{"formula": "Sr₃CeTh₂N₆", "sg": "No. 12", "xc": "r2SCAN", "r2SCAN gap without the coupling [eV]": 1.31}
{"formula": "Y₂WO₃(SeO₃)₃", "sg": "No. 2", "xc": "r2SCAN", "distance to the next valence band [eV]": 0.03}
{"formula": "C7H7BrSe", "sg": "Pna21", "xc": "r2SCAN+rVV10", "nearest neighbours (C–H) [Å]": 1.08, "nearest neighbours (C–C) [Å]": 1.39, "nearest neighbours (C–Br) [Å]": 1.90, "nearest neighbours (C–Se) [Å]": 1.91}
{"formula": "ZnNiF₄", "sg": "No. 15", "xc": "r2SCAN+U", "hole mass (at 2° from a) [m_e]": 6.2, "hole mass (at 2° from the normal to the ab plane) [m_e]": 9.0}
{"formula": "Sc3Zn3In2", "sg": "Cmcm", "xc": "r2SCAN", "net moment [μB/atom]": 0.1}
{"formula": "Ca₆In₂NS", "sg": "No. 225", "xc": "r2SCAN+rVV10", "elastic constant (C11) [GPa]": 102, "elastic constant (C12) [GPa]": 17.9, "elastic constant (C44) [GPa]": 31.2}
{"formula": "Hf₆N", "sg": "No. 163", "xc": "r2SCAN", "wavelength (dip in reflectance) [nm]": 620, "reflectance (dip in reflectance) [%]": 49}
{"formula": "Cu2CdTe3O8Cl2", "sg": "P2/c", "xc": "r2SCAN+rVV10", "mean electron mass [m_e]": 15.00}
{"formula": "Bi₂ScCrO₆", "sg": "No. 14", "xc": "r2SCAN+U", "Neel temperature [K]": 4.3, "mean field temperature [K]": 6.9, "Curie Weiss temperature [K]": -8.0, "magnon bandwidth [meV]": 1.8, "fastest magnon speed [km/s]": 0.81}
{"formula": "LiCdInO3", "sg": "P21/m", "xc": "r2SCAN", "electrons per atom (filled shells, Cd 4d)": 9.9, "band centre from the valence band top (filled shells, Cd 4d) [eV]": -6.59, "electrons per atom (filled shells, In 5s)": 0.6, "band centre from the valence band top (filled shells, In 5s) [eV]": -4.57, "electrons per atom (filled shells, In 5p)": 0.8, "band centre from the valence band top (filled shells, In 5p) [eV]": -3.06}
{"formula": "Sc3Rh4As4", "sg": "Immm", "xc": "r2SCAN", "resistivity times mean free path along worst axis [×10⁻¹⁶ Ω m²]": 38.7}
{"formula": "MgRhZn₄", "sg": "No. 51", "xc": "r2SCAN", "interband ε2 (3 eV)": 16, "interband ε2 (5 eV)": 5.1}
{"formula": "Y₂Cu₃AuGa₄", "sg": "No. 115", "xc": "r2SCAN", "states at the Fermi level [per eV per atom]": 0.43}
{"formula": "La₂Ni₂Ge₃", "sg": "No. 63", "xc": "r2SCAN", "permittivity at 633 nm (ε1)": 4.5, "permittivity at 633 nm (ε2)": 20}
{"formula": "BaNi₃Ge₂", "sg": "No. 194", "xc": "r2SCAN", "mean Bader basin volume (Ba) [Å³]": 27.2, "mean Bader basin volume (Ni) [Å³]": 13.5, "mean Bader basin volume (Ge) [Å³]": 19.3}
{"formula": "SrCu₄As₃", "sg": "No. 123", "xc": "r2SCAN", "computed band gap [eV]": 0.0}
{"formula": "KTlPtF₆", "sg": "No. 163", "xc": "r2SCAN", "hole mass (in the ab plane) [m_e]": 1.8, "hole mass (along c) [m_e]": 2.0}
{"formula": "Ca₄NiPt", "sg": "No. 15", "xc": "r2SCAN", "net moment [μB/atom]": 0.0}
{"formula": "CuSe2Cl", "sg": "P21/c", "xc": "r2SCAN+rVV10 shifted to the HSE06 gap", "computed onset above band gap [eV]": 0.19, "onset of direct absorption at 10 per μm [eV]": 2.03, "direct absorption at 589 nm [per μm]": 14, "efficiency of an ideal solar cell 0.5 μm thick by direct absorption [%]": 25.0}
{"formula": "Ag₅BiSe₆", "sg": "No. 12", "xc": "r2SCAN", "volume [Å³/atom]": 23}
{"formula": "Ag5Al3", "sg": "P1", "xc": "r2SCAN", "unscreened plasma energy of free electrons [eV]": 6.61, "least unscreened plasma energy over polarisations [eV]": 6.23, "lowest plasmon [eV]": 9.68, "plasmonic quality −ε1/ε2 at 633 nm": 0.77, "sunlight absorbed by an opaque piece [%]": 25, "daylight through a 10 nm film [%]": 20}
{"formula": "CaZn₂Ga₄", "sg": "No. 12", "xc": "r2SCAN", "volume [Å³/atom]": 18}
{"formula": "LiYb₃Cd₂", "sg": "No. 164", "xc": "r2SCAN", "states at the Fermi level [per eV per atom]": 1.09}
{"formula": "NiVSe₄", "sg": "No. 8", "xc": "r2SCAN+rVV10", "electrons per atom (filled shells, Ni 3d)": 8.6, "band centre from the Fermi level (filled shells, Ni 3d) [eV]": -2.82, "electrons per atom (filled shells, V 3d)": 3.7, "band centre from the Fermi level (filled shells, V 3d) [eV]": -2.16, "electrons per atom (filled shells, Se 4p)": 4.4, "band centre from the Fermi level (filled shells, Se 4p) [eV]": -3.22}